Computed values

* decomposition of HCOOH* to CHOH* + O* over Ir(111) in the presence of coadsorbed cyclopentadienyl (Cp) at 1.9 nm⁻², 1.61 nm² cell: optB88-vdW//rev-vdW-DF2 (remark: the same calculation in rev-vdW-DF2 missed its lab check on clean surfaces' barriers; the layer has a lower arrangement that the search missed; the clean surface's cell may differ in width) transition-state energy relative to that on the clean surface, both referenced to the gas phase -0.02 eV
* reaction Ru(CH3C(CH)CHC(CH2)CH3)* → Ru* + CH3C(CH)CHC(CH2)CH3* on Ru(10-15) precovered with 13.3 O per nm², 1.35 nm² cell: optB88-vdW//rev-vdW-DF2 (remark: the same calculation in rev-vdW-DF2 missed its lab check on clean surfaces' barriers; the layer rearranges into a higher form than its reference, and a lower one may exist; the search may have missed a lower arrangement of the layer; the clean surface was searched harder than the layer; it binds differently on the clean surface) transition-state energy relative to that on the clean surface, both referenced to the gas phase 6.14 eV